First-principles data

ruthenium (Ru) [P6₃/mmc, No. 194], (0001) cleavage through a layer of substitutional Mn on Ru sites, manganese sheet concentration 3.95/nm², equivalent to 1 in every 4 primitive planar cells, neutral supercell, split at an interlayer distance of 2.13 Å
functional: RPBE on rescaled r2SCAN geometries
remark: not checked against measurements
change in the rigid work of separation per Mn atom (from the pure crystal's): -0.34 eV
peak traction (in rigid separation, estimated at r2SCAN's peak opening): 33.0 GPa
relative change in the peak traction (from the pure crystal's, estimated at r2SCAN's peak opening): -5.4 %

one Br atom on free-standing graphene with a divacancy whose 4 rim atoms each carry one H, at the point of landing
functional: RPBE-D3(0) on r2SCAN+rVV10 geometries
net spin moment: 0.99 μB